Compound & Space group & Case & Functional & Remark & Surface energy [J/m²] \\
\hline
Tl$_4$TiO$_4$ & I-4 & (301) slab & r2SCAN+rVV10 & - & 0.26 \\
CoRuSiP & Pmn2$_1$ & (100) slab, spin polarization neglected & DFT (r2SCAN) & - & 2.12 \\
tetragonal V$_5$Si$_3$ & - & (001) slab & DFT (r2SCAN) & - & 2.45 \\
Ti$_3$W$_3$Be$_4$Si$_2$ & Amm2 & (101) slab & DFT (r2SCAN) & - & 3.06 \\
Ta$_2$WC$_3$ & P6$_3$mc & (10-11) slab & DFT (PBEsol) & - & 3.26 \\
Ta3Ir12Ge2 & Cm & (001) surface & DFT (r2SCAN) & - & 0.62 \\
CdI2-type GeI$_2$ & P-3m1 & (01-13) slab & r2SCAN+rVV10 & - & 0.19 \\
MgAl$_2$SnN$_4$ & I-4 & (112) slab & DFT (r2SCAN) & may be polar & 2.75 \\
Mg$_2$SiO$_4$ & Cmc2$_1$ & (131) slab & DFT (r2SCAN) & - & 0.93 \\
LaCuBi2 & P4/nmm & (111) surface & r2SCAN+rVV10 & - & 0.86 \\
Ca2PCl & Fd-3m & (100) surface & DFT (r2SCAN) & - & 0.48 \\
MgFe$_2$Ir$_4$Be & I4$_1$/amd & (102) slab & DFT (r2SCAN) & - & 2.42 \\
LiCu$_3$AlSbO$_6$ & P-6c2 & (20-21) slab & DFT (r2SCAN) & may be polar & 1.31 \\
ZnTiN2 & Pm & (110) surface & r2SCAN+rVV10 & may be polar & 1.93 \\
Zr3O3N2 & Cmc21 & (110) surface & DFT (r2SCAN) & - & 1.11 \\
Ca$_8$Ga$_{12}$O$_{25}$(O$_2$) & Amm2 & (010) slab & DFT (r2SCAN) & perhaps lowered by a distortion & 1.21 \\
Hf$_4$ReMnIr$_2$ & R-3m & (11-20) slab, spin polarization neglected & DFT (r2SCAN) & - & 2.64 \\
ErCl2 & R3m & (11-20) surface & r2SCAN+D4 & - & 0.58 \\
V$_9$Mn$_8$Fe$_2$ & I4/mmm & (101) slab & DFT (r2SCAN) & - & 2.37 \\
Ni$_5$AlP & P4/mmm & (113) slab, spin polarization neglected & DFT (r2SCAN) & - & 2.27 \\
Na$_7$Mg$_8$CdOF$_{23}$ & Pm & (100) slab & r2SCAN+rVV10 & - & 0.80 \\
BaFeO3 & I4/mmm & (101) surface & DFT (r2SCAN) & - & 0.82 \\
La$_2$AcBC$_2$N & Cmcm & (010) slab & DFT (r2SCAN) & - & 0.80 \\
V$_2$GaC MAX phase & - & (0001) slab & DFT (r2SCAN) & - & 2.47 \\
NaSc(CO3)2 & No. 148 & (10-17) slab & DFT (r2SCAN) & - & 0.53 \\
Sn$_2$NbVB$_4$O$_6$N$_4$ & P312 & (10-13) slab & DFT (r2SCAN) & - & 1.15 \\
BaSc$_7$As$_4$S$_4$ & Pmmm & (001) slab & DFT (r2SCAN) & - & 0.46 \\
KNa$_{11}$Rh$_6$F$_{36}$ & P321 & (11-21) slab & DFT (r2SCAN) & - & 0.34 \\
Na$_3$BeZn$_2$P$_3$ & Cmcm & (001) slab & DFT (r2SCAN) & may be polar & 1.00 \\
KNaTlGaF6 & P42/mmc & (111) surface & DFT (r2SCAN) & - & 0.52 \\
TaWB$_2$ & P2$_1$/m & (10-1) slab & DFT (r2SCAN) & - & 3.37 \\
PaTaC$_2$ & Pnma & (011) slab & DFT (r2SCAN) & - & 2.63 \\